Computed values

## CaSn₄Se₆, slab cut parallel to the (100) plane, ~9 Å thick, indexed on the ordered crystal's axes, outermost Se replaced by Te
HSEsol results
D(E) averaged from about 0.2 eV below to about 0.2 eV above E_F: 0.252 states/eV per atom

## Cd₂HgTe₃ (Pmn2₁, #31), (100) slab, 6.9 Å thick film
r2SCAN+rVV10 results
calculated bandgap energy: 1.6 eV

## Ag₂In (P-6m2, #187), Al-on-In substitution (Al_In) (site 1 of 3), 1 out of 16
GGA-PBEsol results
energy of substitution: -0.1 eV

## LaY₅As₆ (C2/m, #12)
r²SCAN results
ΔE_f: -1.8 eV per atom

## ordered Zr₀.₅Ti₀.₅NiGe (R3m, #160), (11-20) slab, 8.1 Å thick film
HSE results
EA: 3.6 eV

## MgHfAs₂ (R-3m, #166)
MS1 results
D(E) averaged from about 0.2 eV below to about 0.2 eV above E_F: 0.173 states/eV per atom
⟨v_F⟩: 5.859 10⁵ m/s

## FePt₂Ni (I-4m2, #119)
HSE results
D(E) averaged from about 0.2 eV below to about 0.2 eV above E_F: 0.362 states/eV per atom
spin polarization P close to the Fermi level: -34.94 %
max. atomic spin moment m_s: 3.665 μB

## Pt₅AgZn₆ (Cmmm, #65), (010) slab, 6.0 Å thick film
HSE results
remark: doubtful: it includes the strain energy of another functional's geometry
surface energy per unit area: 1.5 J/m^2

## Ga₂Al₂N₃As (Cm, #8), neutral Al on the Ga site (Al_Ga) (site 4 of 4), 32 atoms/cell
vdW-DF2 results
D(E) averaged from about 0.4 eV below to about 0.4 eV above E_F: 0.050 states/eV per atom

## FeCo₃Ni₂ (P3m1, #156)
r²SCAN results
magnetic moment per atom: 1.6 μB per atom

## Hf3N2O3 (Cmc21), neutral N interstitial, 32-atom cell, from the pure elements
vdW-DF-cx results
remark: doubtful: it includes the strain energy of another functional's geometry
formation enthalpy: 1.1 eV

## MnIr3Al2 (P-3m1), (10-10) surface, 11.0 Å film
optB88-vdW results
remark: doubtful: it includes the strain energy of another functional's geometry
surface energy per unit area: 2.6 J/m^2

## Ag₃VSe₄ (P-43m, #215)
HSE results
calculated bandgap energy: 1.6 eV

## ordered Ta₀.₂₅Nb₀.₇₅C (Pm-3m, #221), vanadium-on-Ta substitution, 1 out of 4
SevenNet-0 (machine-learned potential) results
energy of substitution: 0.9 eV

## In₂Ga₄Te₅Se, ultrathin sheet
EV93 results
remark: doubtful
ionisation energy: 4.8 eV

## CeIrAlH₂ (P6₃/mmc, #194), neutral Ce on the Al site (Ce_Al), 30 atoms/cell
HSE results
D(E) averaged from about 0.4 eV below to about 0.4 eV above E_F: 0.356 states/eV per atom
spin polarization P close to the Fermi level: 10.63 %
max. atomic spin moment m_s: 0.938 μB

## Ba₃ZrFe₂O₉ (P-3m1, #164)
GAM results
calculated energy gap between occupied and unoccupied states: 0.000 eV

## Mg₅Y₃ (Cmmm, #65), Ca-on-Mg substitution (Ca_Mg) (site 3 of 3), 1 out of 20
GGA-PBEsol results
energy of substitution: 0.7 eV

## Y₃RhPd₂InSn₂ (Amm2, #38), (010) slab, 19.9 Å thick film
HSE results
remark: doubtful
D(E) averaged from about 0.2 eV below to about 0.2 eV above E_F: 0.308 states/eV per atom

## YRhAu₂ (I-4m2, #119), (100) slab, 10.4 Å thick film
DFT-LDA results
WF: 3.9 eV

## CaTi₂WO₈ (C2/m, #12)
HSE results
smallest interatomic separation: 1.767 Å

## Sr₃Nb₄O₁₂ (Im-3, #204), neutral Nb vacancy (V_Nb), 38 atoms/cell
r²SCAN results
D(E) averaged from about 0.4 eV below to about 0.4 eV above E_F: 0.244 states/eV per atom

## TlSnCl3 (P-1), Bi substituting for Sn, 1 in 6
PBEsol+SOC results
remark: doubtful: the moment doesn't fit the electron count, so bands are partly filled on this k-mesh
total magnetization of the cell: 0.719 μB
max. atomic spin moment m_s: 0.273 μB
maximum absolute local orbital moment: 0.036 μB

## iron dititanate (P-1, #2), F-on-O substitution (F_O) (next to 2 Fe and 2 Ti), 1 out of 20
r2SCAN+rVV10 results
total magnetization of the cell: 1 μB
max. atomic spin moment m_s: 3.575 μB

## NbVO₅ (P4/nmm, #129), neutral vanadium self-interstitial, 28 atoms/cell
N12-SX results
remark: doubtful
calculated widest gap in the density of states around E_F: 1.061 eV

## InGaAl3Sb5 (Imm2), (010) surface, 8.8 Å film
HSE results
EA: 3.9 eV

## Ag4SnSiS2Te4 (Cm)
HSE results
strong-absorption edge at α = 10 × 10⁴ cm⁻¹: 1.562 eV
optical reflectivity at a wavelength of 589 nm: 21.89 %
RI at 589 nm: 2.668
extinction coefficient at 589 nm: 0.457
RI at 193 nm: 2.023
extinction coefficient at 193 nm: 1.838

## BaNCOI (Pnma, #62), Si-on-C substitution (Si_C), 1 out of 8
PET-OMat-S (machine-learned potential) results
energy of substitution: 0.9 eV

## Cs₂Ag₂ZrS₃Se (P1, #1), neutral interstitial O (Oᵢ), 36-atom host supercell, chemical potentials taken from the elemental phases
HSE results
remark: doubtful: it includes the strain energy of another functional's geometry
formation enthalpy: -0.9 eV

## NaZnCdInS4 (Cm)
vdW-DF-cx results
ΔE_f: -0.8 eV per atom

## TiVWCo₉ (R3m, #160)
GGA-PBEsol results
volume per atom: 11 Å^3/atom

## Si₇C₅Ge₂ (Imm2, #44), neutral Si vacancy (V_Si) (site 3 of 4), 28 atoms/cell
r2SCAN-L results
D(E) averaged from about 0.4 eV below to about 0.4 eV above E_F: 0.150 states/eV per atom